Calculated properties

CsRbAg2Se2 (space group P4mm); r²SCAN (remark: doubtful); low-frequency dielectric constant 12.5